Simulation summary

formula	space group	method	result
C19H17ClO2	P-1	r²SCAN+rVV10	formation enthalpy -0.12 eV atom⁻¹
Ni3Zn2Ga	P-3m1	r²SCAN	magnitude of C_Q(Ga) 3.10 MHz; Ga NQR frequency ν_NQR (highest line) 1.55 MHz
K2TiPoS2	Cmcm	r²SCAN+rVV10 shifted to the HSE06 gap	calculated offset of the absorption onset above the band gap 0.64 eV; absorption threshold for vertical transitions at α = 10 μm⁻¹ 2.00 eV; α_direct at λ = 589 nm 27 per μm; limiting efficiency of a 0.5-micrometre-thick solar cell based on the direct absorption spectrum 18.5 %
Zr2NbTe4	C2/m	r²SCAN+rVV10	free-carrier plasma frequency 1.97 eV; rms Fermi velocity ⟨v_F²⟩^(1/2) 3.25 ×10⁵ m/s; interconnect figure of merit ρλ 43.9 ×10⁻¹⁶ Ω m²; minimum plasma energy ħω_p 1.32 eV; maximum plasma frequency 2.30 eV; resistivity–mean free path product along the best axis 32.6 ×10⁻¹⁶ Ω m²
Ni4(PO4)3	#122	r²SCAN+U	DOS(E_F) 0.36 per eV per atom
Sr2ScZn3Sn4	P-4m2	r²SCAN	interband part of Im ε(ω) at a photon energy of 3 eV 18; interband part of Im ε(ω) at a photon energy of 5 eV 5.7
CrPaO5	#5	r²SCAN	m*_h,b 2.6 m_e; effective hole mass along the crystallographic c axis 5.7 m_e
ZnWO3F2	#63	r²SCAN	VB1–VB2 splitting 0.00 eV